Calculated properties

Compound & System & Method & Remark & E$_{rem}$, lowest value among the sites found, any ligands sourced from the surface [eV] \\
\hline
Si(110), with one H on each top Si atom, after adsorbing 4.8 H per nm² & removal of one surface atom as SiH4(g), 1.25 nm² cell & r2SCAN+rVV10 & not checked against measurements; a rebuilt layer, which a real surface needn't reach; an upper bound & 0.82 \\